1. chromium dichloride (CrCl2) in No. 58, (010) surface plane, top layer Cl, then Cr: r²SCAN+U Δz of surface Cl (positive away from the slab center) 0.03 angstrom
2. Cs2PdSb2(010) in No. 63, top layer Cs, then CsSb2: r²SCAN+rVV10 Δz of surface Cs (positive away from the slab center) 0.01 angstrom
3. BiFMoO4(11-1) in No. 12, top layer O, then Mo, O and 2 O: r2SCAN Δz of surface O (positive away from the slab center) -0.17 angstrom
4. nickel arsenide sulfide (NiAsS) in No. 198, (110) surface plane, top layer S, then Ni2AsS: r2SCAN Δz of surface S (positive away from the slab center) -0.18 angstrom
5. ordered BaTe0.5Se0.5(10-11) in No. 166, top layer half a layer of Se, then Ba: r²SCAN+rVV10 Δz of surface Se (positive away from the slab center) -0.29 angstrom
6. LaF3 in P-3c1, (10-11) surface, ending in F over half a plane of F, half a plane of F and La: r2SCAN Δz of surface F (positive away from the slab center) -0.19 angstrom
7. sarcopside-type nickel orthophosphate(001), top layer Ni, then O: r²SCAN+U Δz of surface Ni (positive away from the slab center) -0.41 angstrom
8. CsS4SiTb(011) in No. 19, top layer S (out of 3 S), then half a layer of Tb, S, Si, 2 S (out of 3 S) and Cs: r²SCAN+rVV10 Δz of surface S (positive away from the slab center) -0.11 angstrom
9. ordered CdTe0.5Se0.5(001) in No. 122, top layer half a layer of Cd, then TeSe: r²SCAN+rVV10 Δz of surface Cd (positive away from the slab center) -1.41 angstrom
10. CaF2 in Pnma, (100) surface, ending in F over F and 2 Ca: r2SCAN Δz of surface F (positive away from the slab center) -0.33 angstrom
11. Ba3O9Ta2V(01-12) in No. 164, top layer half a layer of O, then BaTaO: r²SCAN+U Δz of surface O (positive away from the slab center) 0.40 angstrom
12. GeHf3(100) in No. 86, top layer Hf, then Ge and Hf: r2SCAN Δz of surface Hf (positive away from the slab center) -0.12 angstrom
13. anti-NiAs-type rhodium monoboride(0001), top layer half a layer of B, then Rh: r2SCAN Δz of surface B (positive away from the slab center) -0.29 angstrom
14. La2OSc2Sn2(001) in No. 139, top layer La, then Sn: r2SCAN Δz of surface La (positive away from the slab center) -0.18 angstrom
15. o-zirconium ruthenium phosphide(100), top layer Zr, then Ru: r2SCAN Δz of surface Zr (positive away from the slab center) -0.23 angstrom
16. dicobalt chloride trihydroxide (Co2(OH)3Cl) in No. 12, (110) surface plane, top layer half a layer of Co, then H: r²SCAN+U Δz of surface Co (positive away from the slab center) -0.11 angstrom
17. A15 Nb3Si(100) in No. 223, top layer half a layer of Nb, then Nb2Si: r2SCAN Δz of surface Nb (positive away from the slab center) -0.08 angstrom
18. Se4Y2Zn spinel(110), top layer half a layer of YSe2, then YZnSe2: r²SCAN+rVV10 Δz of surface Y (positive away from the slab center) -0.33 angstrom
19. FeGe2 in C2/m, (10-1) surface, ending in Ge over Ge and Fe: r2SCAN Δz of surface Ge (positive away from the slab center) -0.08 angstrom
20. ζ-niobia(111), top layer O, then O and O: r2SCAN Δz of surface O (positive away from the slab center) 0.03 angstrom
21. Ca3Ga3Al2 in Cmcm, (100) surface, ending in Ca3Ga3Al2 over Ca3Ga3Al2: r2SCAN Δz of surface Ca (positive away from the slab center) 0.07 angstrom, Δz of surface Al (positive away from the slab center) -0.06 angstrom
22. BaGe2Ni2(101) in No. 139, top layer Ge, then Ni: r2SCAN Δz of surface Ge (positive away from the slab center) -0.02 angstrom
23. CrO7P2Sr(001) in No. 14, top layer O, then Sr: r²SCAN+U Δz of surface O (positive away from the slab center) -0.47 angstrom
24. MoRu3(010) in No. 59, top layer half a layer of Ru, then MoRu: r2SCAN Δz of surface Ru (positive away from the slab center) -0.13 angstrom
25. ThAu2 in P6/mmm, (10-11) surface, ending in Au over Th: r2SCAN Δz of surface Au (positive away from the slab center) -0.16 angstrom
26. F2O6P2Pt(0001) in No. 147, top layer F, then P: r²SCAN+rVV10 Δz of surface F (positive away from the slab center) 0.00 angstrom
27. AlAuTa2(101) in No. 139, top layer half a layer of Au, then Ta: r2SCAN Δz of surface Au (positive away from the slab center) -0.22 angstrom
28. Ba2NbWN5 in Cmc21, (010) surface, ending in half a plane of N over N and W: r2SCAN Δz of surface N (positive away from the slab center) -0.23 angstrom
29. Bi2Se in P-3m1, (0001) surface, ending in Bi over Bi and Se: r²SCAN+rVV10 Δz of surface Bi (positive away from the slab center) 0.05 angstrom
30. A15 Mo3Pt(111) in No. 223, top layer half a layer of Pt, then 3 Mo: r2SCAN Δz of surface Pt (positive away from the slab center) -0.22 angstrom
31. FeO6PdTe(100) in No. 102, top layer O, then 2 O: r2SCAN Δz of surface O (positive away from the slab center) -0.01 angstrom
32. CuNbTe2 in P21/m, (10-2) surface, ending in Te (out of CuTe) over Cu (out of CuTe) and Nb: r2SCAN Δz of surface Te (positive away from the slab center) 0.04 angstrom